Calculated properties

r²SCAN run on 6R-CaSi2 (R-3m, #166) finished: avg. Bader charge (Ca) = 1.36 e, avg. Bader charge (Si) = -0.68 e
r²SCAN run on TaNbMoFe (F-43m, #216) finished: C_abs/V of a small sphere in water (400–700 nm) = 8.8 μm²/μm³, C_abs/V of a small sphere in water (700–1350 nm) = 2.9 μm²/μm³
r²SCAN run on CaRh2GeP (I4mm, #107) (remark: metallic, and in good metals electrons carry most of the heat) finished: electronic thermal conductivity at room temperature from the Wiedemann–Franz law (PBEsol) = 29 W/(m K), Pugh ratio (K/G) = 1.83, longitudinal elastic wave velocity (vl) = 5.54 km s⁻¹, speed of sound (transverse waves) = 3.11 km s⁻¹, mean acoustic wave velocity = 3.46 km s⁻¹, Debye characteristic temperature = 403 K, theoretical minimum κL = 1.0 W/(m K)
r2SCAN+U run on Na2TlCeBr6 (R3, #146) finished: size of the spin moment per cerium atom with spin-orbit interaction included = 1.00 μ_B, net spin magnetic moment including spin–orbit interaction = 0.99 μB per formula unit
r2SCAN+rVV10 run on C14H9Cl2N (P-1, #2) finished: energy separation between the two highest valence bands = 0.17 eV
r2SCAN+U shifted to the HSE06 gap run on RbNa2MoF6 (Pnnm, #58) finished: na(589 nm) = 1.48, refractive index for 589 nm light polarised parallel to the b-axis = 1.48, refractive index nc at 589 nm = 1.47
r²SCAN run on Sr2MgAu4Zn3 (P-4m2) finished: ΔHf = -0.57 eV atom⁻¹
r2SCAN shifted to the HSE06 gap run on SrZnAsF (P4/nmm, #129) finished: computed optical absorption onset relative to Eg = 1.23 eV, direct absorption onset at α = 10 μm⁻¹ = 3.25 eV, α_dir(589 nm) = 0.0080 per μm, photovoltaic efficiency limit of a 0.5 μm film from direct optical transitions = 4.4 %
r²SCAN run on LiNdGe2 (Pnma, #62) finished: modulus of rigidity (G) = 45.4 GPa, E-modulus = 109 GPa, Poisson ratio = 0.20, mass per unit volume = 5.96 g/cc, bulk modulus under hydrostatic loading = 58.4 GPa, A^U = 0.64
r²SCAN run on Li4Sc3PuS8 (R-3m) finished: Js = 0.19 T
r²SCAN run on Ba2In5Ge3 (P-4m2, #115) finished: bulk elastic modulus = 45 GPa
r2SCAN with spin–orbit coupling run on GePH (Cmc2_1, #36) finished: valence-band spin-splitting energy = 26 meV, spin-splitting energy ΔE (CB) = 0.00 meV, spin-splitting strength α in the conduction band = 0.10 eV Å
HSE06 run on C8H8N6O3 (P-1, #2) finished: computed electronic band gap = 3.47 eV
r²SCAN run on YbBi2O4Br (P4/mmm) finished: magnitude of CQ(O) = 3.58 MHz, highest NQR transition frequency for O = 0.966 MHz, electric field gradient Vzz at Br = 5.07 ×10²¹ V/m², Br quadrupolar asymmetry parameter ηQ = 0.00, magnitude of CQ(Br) = 37.8 MHz, highest NQR transition frequency for Br = 18.9 MHz
r²SCAN run on ScMgGa (P6_3/mmc, #194) finished: unscreened plasma frequency = 3.28 eV, vF,rms = 3.50 ×10⁵ m/s, ρ0λ product = 19.4 ×10⁻¹⁶ Ω m², min. plasma freq. = 2.92 eV, largest intraband plasma frequency = 3.44 eV, product of resistivity and electron mean free path along the most favourable axis = 19.1 ×10⁻¹⁶ Ω m²
HSE06 run on La3NiAl2O9 (P321, #150) finished: largest absolute integrated magnetization in any Ni atomic sphere = 1.16 μ_B, largest absolute integrated magnetization in any O atomic sphere = 0.15 μ_B
r²SCAN run on Ti2AgZn (P4/mmm, #123) finished: elastic modulus c11 = 204 GPa, elastic modulus c12 = 51.6 GPa, elastic modulus c13 = 91.1 GPa, elastic modulus c33 = 169 GPa, elastic modulus c44 = 87.5 GPa, elastic modulus c66 = 35.2 GPa
r²SCAN run on La2RuPdC (P4/mmm, #123) finished: unscreened free-electron (Drude) plasma energy = 4.48 eV, minimum principal-axis bare plasma energy ħω_p,min = 3.34 eV, position of the lowest plasmon resonance = 8.28 eV, LSPR quality factor −ε′/ε″ (λ = 633 nm) = 0.16, solar energy absorption of an opaque layer = 46 %, VLT (10 nm film) = 31 %
r²SCAN run on YRe4B4 (P4_2/nmc, #137) finished: shortest B–B bond length = 1.81 Å, nearest-neighbour Re–B distance = 2.20 Å, nearest-neighbour Y–B distance = 3.02 Å
r2SCAN+rVV10 run on Y3SnSe2 (Immm) finished: CIELAB lightness L* = 65, a* (CIELAB colour) = 0.00, color parameter b* = -2, C*ab = 2
r2SCAN shifted to the HSE06 gap run on RbTb(SeO4)2 (P-3) finished: long-wavelength refractive index = 1.62, ion-clamped dielectric constant = 2.62, refractive index at 589 nm = 1.64, long-wavelength birefringence = 0.027, refractive-index anisotropy at 589 nm = 0.028, Abbe number Vd = 55
r²SCAN run on YbReO3 (Pnma, #62) finished: effective electron mass in the c direction = 0.98 m_0, electron effective mass along the a axis = 1.9 m_0, electron effective mass along the b axis = 3.3 m_0
r2SCAN+U run on SrCu2(SeO3)2Cl2 (P21) finished: electric field gradient Vzz at Sr = -4.57 ×10²¹ V/m², Sr quadrupolar asymmetry parameter ηQ = 0.29, magnitude of CQ(Sr) = 33.7 MHz, highest NQR transition frequency for Sr = 5.58 MHz
HSE06 run on Cs5CaNi4F15 (P6_3/mmc, #194) finished: largest absolute integrated magnetization in any Ni atomic sphere = 1.76 μ_B